First-principles data

Task: estimate the OFR2 result for Ta2PtSi2 (Immm).
Answer: formation energy -0.59 eV per atom

Task: estimate the rev-vdW-DF2 result for GeSSe (Pm).
Answer: formation energy -0.22 eV per atom